[r2SCAN] B2 ScZn: Sc 3d partial density of states at the Fermi level per eV per Sc atom = 1.18, Zn 3d partial density of states at the Fermi level per eV per Zn atom = 0.020
[r2SCAN] Pd₂AgZn₃ (P4/mmm): Pd 4d partial density of states at the Fermi level per eV per Pd atom = 0.18, Ag 4d partial density of states at the Fermi level per eV per Ag atom = 0.043, Zn 3d partial density of states at the Fermi level per eV per Zn atom = 0.006